Simulation summary

Task: estimate the r²SCAN result for Ti2Au3Al [P2/m].
Answer: volume 17 Å³ per atom

Q: What does r²SCAN give for Sr2Au5Si3 [Ibam]?
A: The volume is 21 Å³ per atom.